DFT results

RPBE ΔSCF on r2SCAN+rVV10 geometries gives a surface Mo atom (bonded to 10 Mo, and to N and Ta of the adsorbate; 0.2 Å above the adsorbate-free surface's top heavy atom; one of 3 alike) beside intact adsorbed Ta(NMe2)5 on bare Mo(110) (coverage 0.89 per nm²) (remark: its lab check passed, but had no case like this; partly dissociated, with a bond stretched by over 18%; at best metastable, as a reacted form is lower) an E_B(Mo 3d5/2) (E_F = 0, calibrated to one experimental line) of 227.78 eV and a Mo 3d5/2 chemical shift referenced to the substrate's own Mo 3d5/2 line of -0.11 eV.

DD-RSH-CAM gives a silver interstitial defect in MgO [Fm-3m] (remark: a lower state may be missing; the carriers may be the host's own; a charge may not be stable; a further charge may be stable; this method missed its lab check) a highest stable charge state of 3 e.

DD-PBE0 on HSE06 geometries gives the boron–nitrogen complex (B(Si)–N(O)) in α-quartz SiO2 [P3221] (charge 0, spin 1, about C1 symmetry, nucleus: O with 2 Si at 1.59 to 1.62 Å, 2.73 Å from the atom with the most spin) (remark: the ground state is unsure; HSE06, which gave the structure, may spread the hole too far) a ¹⁷O isotropic hyperfine coupling constant of -1.28 MHz, an electron–nuclear dipolar coupling constant T for ¹⁷O (A∥ = A_iso + 2T) of -2.15 MHz, a ¹⁷O quadrupolar coupling constant C_Q of -5.53 MHz and a net spin within the atom's Voronoi cell of 0.023 electrons.

optB88-vdW//r2SCAN+rVV10 predicts that the reaction WF6 → WF6* (between the inhibitors) at a full inhibitor layer of acetylacetone (enol) (bound by Hacac → C5H7O2* + ½ H2; 3.4 per nm²), less one molecule per cell, on TiN (100), bare (1.78 nm² cell) (remark: not checked against measurements; its electronic state is in doubt; the adsorbed precursor is ionized, so this holds only at about one per cell; the top may be a constrained point on the way into the layer) has a reaction barrier from the adsorbed state of 0.40 eV.

r2SCAN+rVV10//rev-vdW-DF2 predicts that splitting of CCHCHC(CC)CC* into co-products CCHCHCCC* and C2* on the (10-11) face of ruthenium (remark: not checked against measurements) has an energy of reaction with all species adsorbed separately of -0.49 eV.

rev-vdW-DF2 gives an ordered monolayer of the thiol C12H10S (R-SH → RS* + H*, R = biphenyl-4-yl, H* on a surface anion) on unmodified Cu2O (111) surface (remark: not checked against measurements; a non-stoichiometric surface may be more stable; a small difference, which magnifies errors; at one density or more, the molecules pull a cation off the surface, and may etch it; at one density or more, includes a rearrangement of the surface) an incremental reaction energy per added molecule (3.23 → 4.84 nm⁻², negative if exothermic) of -1.4 eV.

r2SCAN predicts that an In atom (bonded to 6 O; 2.70 Å from the defect) at interstitial H (charge -1; as H on metal; nearest metals Ga at 1.6 Å, Zn at 2.0 Å, In at 2.7 Å, Zn at 3.0 Å and Zn at 3.3 Å) in amorphous In-Ga-Zn oxide (In:Ga:Zn = 4:2:3) (remark: not checked against measurements; a learned potential made the glass; usually not the lowest form at this charge; without the cell's charged background, about 0.2 eV higher per unit of positive charge; with the core hole its sign may differ) has an In 1s XPS binding energy shift (initial-state approximation) referenced to the mean of all In sites in the defect-free film of -0.22 eV and an initial-state In 1s core-level binding energy shift relative to the same atom in the defect-free structure of 0.01 eV.

B2GP-PLYP-D3(BJ)//ωB97X-D3(BJ) predicts that the gas-phase dissociative ionization e⁻ + SiF(NMe2)3 → SiF(NMe2)2⁺ + NMe2 + 2 e⁻ (remark: not checked against measurements) has a thermochemical reaction threshold ΔE(0 K) of 10.09 eV.

ωB97X-D3(BJ) gives the gas-phase oxidative addition of CH3CH2I to Co(CO)2(NO) to form Co(C2H5)I(CO)2(NO) (remark: spin-contaminated; the path may end in a higher isomer of the product) an entropy of reaction at 298 K and 1 bar of -176.2 J/(mol K) and a ΔZPE of reaction of 5.2 kJ/mol.

harmonic transition-state theory on RPBE//rev-vdW-DF2 predicts that the step in which adsorbed CH3NC(CH3)N and adsorbed O react to give adsorbed CH3C(N)NCH2 and adsorbed OH on Cu(111) has a log10 of the forward reaction rate per site in s⁻¹ at unit coverages and 200 °C of 3.6, a log10 of the forward reaction rate per site in s⁻¹ at unit coverages and 300 °C of 5.1, a log10 of the forward reaction rate per site in s⁻¹ at unit coverages and 400 °C of 6.1 and a log10 of the reverse reaction rate per site in s⁻¹ at unit coverages and 300 °C of 7.5.

DD-PBE0 on HSE06 geometries gives the chlorine–vacancy complex (Cl(O)–V(O)) in monoclinic ZrO2 [P21/c] (charge -2, spin 1/2, on the O site with 4 Zr at a mean 2.21 Å and the O site with 3 Zr at a mean 2.09 Å, about C1 symmetry, nucleus: Zr with 7 O at 2.05 to 2.40 Å, 5.65 Å from the atom with the most spin) (remark: hardly checked against measurements for such a metal; much of the isotropic part may be the PAW potential's error; the isotropic part is numerically unsure by about 3 MHz; the orbital term is left out, and may be large; the isotropic part lacks core polarization) an a_iso(⁹¹Zr) of -13.0 MHz.

PBEsol ΔSCF on HSE06 geometries predicts that an O atom (bonded to 3 Al at 1.72 to 1.89 Å; 3.7 Å from the defect's centre; 2.9 Å into the amorphous Al2O3 from the interface at the Ga face (0001) of GaN) at an O vacancy (charge 0; 2.7 Å into the amorphous Al2O3 from the interface at the Ga face (0001) of GaN) in a stack of Al2O3 on (0001)-oriented GaN (remark: atoms' shifts narrowly missed their lab check; one small model of the interface; the glass has partly ordered) has an oxygen 1s binding energy minus its average over the interior of the amorphous Al2O3 lacking the defect of -0.65 eV, an O 1s core-level shift in the initial-state approximation, relative to the average for atoms inside the amorphous Al2O3 in the absence of the defect of -0.62 eV and a screening contribution to the O 1s binding-energy shift with respect to the average inside the a-Al2O3 without the defect of -0.03 eV.

r2SCAN+rVV10 on rescaled rev-vdW-DF2 geometries predicts that the Si-terminated tetragonal WSi2(112) surface with one Si atom at 4.4 Å depth replaced by H (H sits at the side of the vacancy, whose formation is included) (remark: the same calculation in rev-vdW-DF2 missed its lab check on pure metals) has a substitution energy (H taken from gaseous ½ H2, Si returned to solid Si) of 2.24 eV.

scalar-relativistic r2SCAN predicts that a pair of neutral Br and Nb atoms in vacuum (lowest electronic state found, relative to the separate atoms) (remark: not checked against measurements) has a pair interaction energy at an interatomic distance of 0.3 Å of 9037.2 eV, a pair interaction energy at an interatomic distance of 0.35 Å of 6038.9 eV, a pair interaction energy at an interatomic distance of 0.4 Å of 4202.7 eV, a pair interaction energy at an interatomic distance of 0.45 Å of 3056.2 eV, a pair interaction energy at an interatomic distance of 0.5 Å of 2221.8 eV and a pair interaction energy at an interatomic distance of 0.6 Å of 1184.0 eV.

B2GP-PLYP-D3(BJ)//ωB97X-D3(BJ) predicts that the electron-attachment-induced cleavage of vapor-phase IrCl3(NH2) into neutral IrCl2(NH2) and the atomic chlorine anion (remark: not checked against measurements; spin-contaminated) has a thermochemical reaction threshold ΔE(0 K) of -1.35 eV.

transition-state theory on r2SCAN+rVV10 predicts that the reaction Ru(tmm)(CO)3 → Ru(tmm)(CO)2* + CO (Ru(tmm)(CO)3 = tricarbonyl(trimethylenemethane)ruthenium) at a full inhibitor layer of trichloro(propyl)silane (bound by Si(nPr)Cl3 + H* → SiC3H7Cl2* + HCl; 2.6 per nm²) on amorphous Si3N4 surface with 4.3 NH2 nm⁻² and 4.3 NH nm⁻² (1.16 nm² cell, gas at 10 Pa) (remark: not checked against measurements; a higher saddle may lie on the way; from a constrained structure, not a true saddle; its edge-sharing tetrahedra may be unusually reactive; one patch of a glass that a learned potential made; the slab has a lower form; with estimated vibrations) has an Arrhenius activation energy for reaction from the adsorbed state (250 °C) of 2.52 eV, a log10(ν / s⁻¹) of the reaction out of the adsorbed state at 250 °C of 13.5, a log10 of the rate constant from the adsorbed state in s⁻¹ at 250 °C of -10.8, a decadic logarithm of the reverse reaction rate constant, k in s⁻¹, at 250 °C of 5.8 and a log10 of the reactive sticking probability at 250 °C of -23.4.